First-principles data

MACE-MPA-0+D3(BJ) (machine-learned potential) run on MgInAlO4 (space group Imma), neutral In vacancy, 28-atom cell, from the pure elements finished: defect formation energy = 8.05 eV
PBE run on zinc blende indium antimonide (space group #216) (remark: doubtful) finished: polycrystalline P-wave velocity = 3.232 km/s, shear sound speed (polycrystalline) = 1.617 km/s, θ_D^el = 162.3 K; vs expt.: longitudinal speed of sound = 3.4 km/s, transverse speed of sound = 1.91 km/s (293 K), Debye temperature = 205 K (zincblende, from elastic constants, referred to 0 K)
PET-MAD-S 1.6+D3(BJ) (machine-learned potential) run on Ga3Al3AsP2Sb3 (space group P31m) finished: V/N = 24.6 Å³ per atom
PBE+D3(BJ) run on trigonal hafnium titanium selenide (Hf2TiSe6) (space group #164), neutral Se vacancy (V_Se) (site 2 of 3), 36-atom cell finished: average outward movement of the atoms coordinating the defect site = 0.255 angstrom, maximum atomic displacement in the host lattice = 0.268 angstrom